Simulation summary

Tetrakis(dimethylamido)hafnium adsorbed on a full inhibitor layer of bis(dimethylamino)dimethylsilane (bound by SiMe2(NMe2)2 → SiC4H12N* + C2H6N*; 1.1 per nm²), less one molecule per cell, on bare TiN(100) slab (1.78 nm² surface unit cell, gas-phase pressure of 10 Pa) was studied in transition-state theory on r²SCAN+rVV10 (remark: not checked against measurements; with estimated vibrations), where its log10 θeq of the intact molecule at 250 °C, neglecting reactions equals 0.0.

rutile-phase TiO2 containing 1 N and 1 F in place of O atoms per 8 formula units (energetically most favorable arrangement found, stress-free monoclinic cell (Cm), referred to ideal rutile axes with a ≤ b) was studied in DFT (PBEsol) (remark: not checked against measurements; the cell is polar, so this may be a frozen ferroelectric's response; undoped rutile TiO2 comes out much too soft; includes local shifts around the defects), where its ionic polarisation using formal charges equals 6.6 μC/cm².

Within r²SCAN+rVV10, initially clean m-ZrO2(-111) after O → 2 Cl exchange at 1.5 O sites per nm² (simulation cell with a 1.33 nm² cross-section parallel to the surface) (remark: from a provisional projection) is found to have a Cl-Zr ICOHP (avg.), added Cl attached to 2 Zr of -2.70 eV and a mean Cl-Zr bond order (ICOBI) for added Cl bonded to 2 Zr of 0.43.

V3PN [Cmcm, No. 63] (r²SCAN meta-GGA geometry, axes labelled b, c, a from longest to shortest) was studied in r2SCAN meta-GGA, where its ρ₀λ product along a (constant mean free path approximation) equals 9.87 ×10⁻¹⁶ Ω m², its resistivity–mean free path product for transport along b, constant-λ approximation equals 17.4 ×10⁻¹⁶ Ω m², its product of bulk resistivity and electron mean free path for current along c, with constant mean free path equals 9.84 ×10⁻¹⁶ Ω m² and its ρλ product (constant mean free path, from the direction-averaged conductivity) equals 11.5 ×10⁻¹⁶ Ω m².